Relaxed structures from a DFT study of SiBr4 adsorbed on bare monoclinic HfO2(-111)

They can include metastable forms and reference structures, such as a clean host or a free molecule. Learned potentials proposed many of the starting structures, and made any amorphous part.

A slab (Br4Hf36O72Si), relaxed in r2SCAN+rVV10 with the first 36 atoms held:
113
Lattice="11.8704 0 0 -4.9449 11.0328 0 0 0 30" pbc="T T F"
O 7.925 3.174 5
O 2.319 6.852 5
O -3.286 10.529 5
O 10.59 0.415 5.448
O 4.985 4.093 5.448
O -0.62 7.771 5.448
O 4.385 0.5 5.553
O -1.22 4.177 5.553
O 5.045 7.855 5.553
O 8.164 0.628 5.949
Hf 9.442 2.306 5.904
O 2.559 4.306 5.949
Hf 3.837 5.984 5.904
O -3.046 7.983 5.949
Hf -1.768 9.662 5.904
O 1.771 1.988 6.135
O 8.036 5.665 6.135
O 2.431 9.343 6.135
Hf 3.791 2.556 6.16
Hf -1.815 6.234 6.16
Hf 4.451 9.911 6.16
Hf 6.25 0.095 6.445
Hf 0.579 0.316 6.425
Hf 0.645 3.773 6.445
Hf 6.844 3.994 6.425
Hf 6.91 7.45 6.445
Hf 1.239 7.671 6.425
O 5.826 2.099 6.943
O 0.221 5.776 6.943
O 6.486 9.454 6.943
O -0.571 2.208 7.154
O 5.695 5.886 7.154
O 0.089 9.564 7.154
O 8.513 3.061 7.492
O 2.908 6.738 7.492
O -2.697 10.416 7.492
O 3.738 2.882 8.127
O -1.879 6.58 8.142
O 4.391 10.236 8.121
O 6.622 0.181 8.49
O 1.031 3.843 8.497
O 7.31 7.527 8.507
O 0.23 0.251 8.741
O 6.513 3.958 8.739
O 0.882 7.621 8.73
Hf 5.483 2.02 9.028
Hf -0.128 5.704 9.027
Hf 6.162 9.371 9.042
O 4.212 0.431 9.236
O -1.387 4.103 9.188
O 4.882 7.786 9.215
Hf -0.288 2.226 9.265
Hf 5.986 5.923 9.276
Hf 0.371 9.599 9.29
O 9.63 1.679 9.543
Hf 8.546 3.548 9.497
O 4.035 5.349 9.549
Hf 2.931 7.221 9.484
Hf -2.676 10.855 9.525
O -1.562 9.015 9.562
Hf 8.366 0.085 9.711
Hf 2.769 3.759 9.72
Hf -2.82 7.442 9.804
O 2.407 9.198 10.039
O 1.778 1.81 10.058
O 8.05 5.545 10.117
O 7.206 1.913 10.27
O 1.623 5.603 10.253
O -3.991 9.253 10.315
O 4.538 2.918 10.632
O -1.09 6.521 10.648
O 5.143 10.278 10.594
O -0.278 2.672 11.27
O 5.982 6.318 11.289
O 0.346 10.04 11.32
O 8.822 3.516 11.585
O 3.224 7.234 11.6
O -2.375 10.839 11.685
O 8.011 -0.001 11.814
O 2.419 3.692 11.793
O -3.015 7.457 11.997
Hf 1.408 1.774 12.318
Hf 7.609 2.004 12.316
Hf 2.025 5.67 12.298
Hf 2.04 9.127 12.327
Hf 7.662 5.46 12.367
O 6.248 8.803 12.543
Hf -3.688 9.405 12.48
O 0.152 0.128 12.575
Hf 4.465 3.274 12.591
O 0.876 7.424 12.601
Hf 5.066 10.559 12.563
O 6.511 3.806 12.672
Hf -1.066 6.691 12.666
O 0.108 5.051 12.758
Hf 5.048 7.155 12.843
O 5.703 1.517 12.864
Hf -1.222 3.364 12.873
Hf -0.498 10.938 12.946
O 9.453 1.581 13.227
O 3.267 1.762 13.24
O 3.865 5.273 13.214
O 9.531 5.207 13.304
O 3.907 9.028 13.326
O 0.339 2.563 13.763
O 6.599 6.346 13.761
O -1.884 9.362 13.793
O 1.022 9.949 13.757
Br 7.58 9.231 15.274
Br -0.778 7.202 15.413
Si -1.975 9.219 15.502
Br 4.003 0.187 15.852
Br -2.212 8.879 17.791

A slab (Br4Hf36O72Si), relaxed in r2SCAN+rVV10 with the first 36 atoms held:
113
Lattice="11.8704 0 0 -4.9449 11.0328 0 0 0 30" pbc="T T F"
O 7.925 3.174 5
O 2.319 6.852 5
O -3.286 10.529 5
O 10.59 0.415 5.448
O 4.985 4.093 5.448
O -0.62 7.771 5.448
O 4.385 0.5 5.553
O -1.22 4.177 5.553
O 5.045 7.855 5.553
O 8.164 0.628 5.949
Hf 9.442 2.306 5.904
O 2.559 4.306 5.949
Hf 3.837 5.984 5.904
O -3.046 7.983 5.949
Hf -1.768 9.662 5.904
O 1.771 1.988 6.135
O 8.036 5.665 6.135
O 2.431 9.343 6.135
Hf 3.791 2.556 6.16
Hf -1.815 6.234 6.16
Hf 4.451 9.911 6.16
Hf 6.25 0.095 6.445
Hf 0.579 0.316 6.425
Hf 0.645 3.773 6.445
Hf 6.844 3.994 6.425
Hf 6.91 7.45 6.445
Hf 1.239 7.671 6.425
O 5.826 2.099 6.943
O 0.221 5.776 6.943
O 6.486 9.454 6.943
O -0.571 2.208 7.154
O 5.695 5.886 7.154
O 0.089 9.564 7.154
O 8.513 3.061 7.492
O 2.908 6.738 7.492
O -2.697 10.416 7.492
O 3.732 2.906 8.132
O -1.865 6.575 8.121
O 4.402 10.262 8.131
O 6.645 0.185 8.498
O 1.035 3.849 8.502
O 7.294 7.543 8.493
O 0.235 0.277 8.73
O 6.486 3.944 8.732
O 0.886 7.621 8.74
Hf 5.483 2.029 9.024
Hf -0.098 5.7 9.04
Hf 6.139 9.382 9.034
O 4.215 0.427 9.162
O -1.387 4.102 9.191
O 4.866 7.792 9.186
Hf -0.3 2.25 9.285
Hf 5.977 5.939 9.287
Hf 0.389 9.599 9.283
Hf 8.53 3.548 9.482
Hf 2.922 7.207 9.521
Hf -2.657 10.878 9.466
O 9.643 1.679 9.583
O 4.051 5.353 9.582
O -1.551 9.024 9.598
Hf 8.376 0.077 9.748
Hf -2.841 7.428 9.721
Hf 2.767 3.799 9.756
O 1.775 1.834 10.047
O 8.013 5.521 10.032
O 2.44 9.194 10.046
O 7.225 1.932 10.279
O 1.624 5.595 10.281
O -3.979 9.289 10.261
O 4.495 2.859 10.635
O -1.147 6.501 10.614
O 5.193 10.254 10.644
O -0.234 2.719 11.336
O 6.021 6.489 11.285
O 0.454 10.169 11.267
O 8.881 3.581 11.593
O 3.24 7.247 11.643
O -2.351 10.951 11.586
O 8.056 0.019 11.841
O -3.169 7.386 11.811
O 2.392 3.676 11.857
Hf 1.542 1.717 12.176
Hf 7.626 2.003 12.323
Hf 7.634 5.516 12.335
O 0.805 7.501 12.3
Hf 2.097 9.116 12.346
Hf -3.595 9.367 12.31
O 6.528 3.792 12.548
Hf 2.037 5.706 12.455
O 0.265 0.167 12.562
Hf 4.506 3.216 12.591
Hf -1.132 6.93 12.563
Hf 5.163 10.608 12.622
Hf -1.299 3.56 12.81
O 5.753 1.476 12.919
O 0.082 5.136 12.858
Hf 5.038 7.167 12.925
O 6.398 8.864 12.868
Hf -0.483 10.82 12.877
O 4.073 5.175 12.981
O 9.518 1.665 13.207
O -1.721 8.978 13.189
O 3.272 1.659 13.309
O -2.358 5.383 13.263
O 3.982 9.095 13.273
O 6.601 6.299 13.787
O 0.99 9.899 13.771
O 0.401 2.522 13.885
Br 2.46 6.756 14.9
Si 0.111 2.17 15.413
Br 11.232 0.092 15.716
Br -1.533 3.587 15.933
Br 1.831 2.474 16.713
